Simulation summary

crystal & system & method & remark & kinetic energy of the projectile at t = 32.6 fs [eV] & kinetic energy of the projectile at t = 50.4 fs [eV] & kinetic energy of the projectile at t = 151 fs [eV] & kinetic energy of the projectile at t = 210 fs [eV] & kinetic energy of the projectile at t = 261.6 fs [eV] & kinetic energy of the projectile at t = 314.4 fs [eV] \\
\hline
rearranged form of amorphous Al2O3 with F & one impact of a neutral 50 eV Ar atom, incident along the normal, on a line that passes 0.41 Å from Al 1.6 Å below the top and 1.94 Å from O 0.8 Å below the top, slab at 0 K, depths below the host's highest atom, negative above it & r2SCAN molecular dynamics & one trajectory, not a mean; a learned potential made the glass & 2.57 & 2.23 & 1.16 & 2.86 & 2.83 & 2.81 \\